| Compound | Symmetry | Method | Elastic constant C$_{13}$ [GPa] | Elastic constant C$_{33}$ [GPa] | Elastic constant C$_{44}$ [GPa] | Poisson's ratio (Hill) | Longitudinal wave velocity of the polycrystalline aggregate [km s⁻¹] | Polycrystalline transverse sound velocity [km s⁻¹] |
|---|---|---|---|---|---|---|---|---|
| lithium barium tantalum oxide (Li$_2$BaTa$_2$O$_7$) | I4/mmm | DFT-PBEsol | 64.72 | 96.30 | 81.96 | 0.216 | 5.594 | 3.367 |
| intermetallic CoFe | P$\bar{6}$m2 | DFT (LDA) | 185.6 | 637.1 | 127.6 | 0.284 | 7.472 | 4.105 |